Compound & Space group & Case & Method & Remark & Result & lab value \\
\hline
LaNaO2 & R-3m & - & DFT-PBE & - & average volume per atom 20.4 A^3/atom & - \\
MnCoAs4 & P2/m & +2% biaxial strain in the (001) plane & DFT-PBEsol & - & longest As–X distance (X = first-shell neighbor) 2.547 Å; strain perpendicular to the (001) plane -0.727 % & - \\
ordered CdS$_{0.5}$Se$_{0.5}$ & P$\bar{4}$m2 & shear strain of +3.6% between the [100] and [001] directions & GW (G₀W₀@PBE) & - & calculated band gap E$_g$ 1.51 eV & - \\
CdZnTe2 & P3m1 & - & r2SCAN+D3(BJ) & - & average volume per atom 31.0 A^3/atom & - \\
Li2MnCoP2 & P-4m2 & +0.5% biaxial strain in the (001) plane & DFT-PBE & - & D(E) averaged from about 0.2 eV below to about 0.2 eV above E$_F$ 0.536 states/eV per atom; energy relative to the unstrained structure 0.390 meV/atom; mean in-plane stress σ$_∥$ (positive = tensile) 0.905 GPa & - \\
InAlN2 & P3m1 & -2% biaxial strain in the (0001) plane & GW (G₀W₀@PBE) & - & calculated band gap E$_g$ 1.62 eV & Al0.5In0.5N (alloy, wurtzite, P63mc): optical gap = 2.56 eV (film, sputtered on sapphire, degenerate n-type 10^20-10^21 cm-3, Burstein-Moss shifted) \\
Sb$_4$Si$_3$ & Fd$\bar{3}$m & - & PBEsol+D3(BJ) & doubtful: it includes the strain energy of another functional's geometry & ΔH$_f$ 0.36 eV per atom & - \\
SiGe & Cm & -3% uniaxial strain along [100] & DFT-PBEsol & - & cell parameter a 10.61 Å; b-axis length 3.943 Å; unit-cell edge length c 13.04 Å; density 3.681 g/cm^3; mean NN distance 2.359 Å; minimum distance from Ge to its nearest neighbors 2.333 Å & - \\